Computed values

Task: estimate the PBEsol result for L12 Cu$_{3}$Au (Pm-3m, cubic) (remark: doubtful).
Answer: crystal density 12.62 g/cm3

Q: What does PBEsol give for CdMnSeTe (R3m, rhombohedral) (ferromagnetic (10-10) planes stacked antiferromagnetically)?
A: The crystal density is 5.443 g/cm3 and the mean nearest-neighbour distance is 2.596 Å.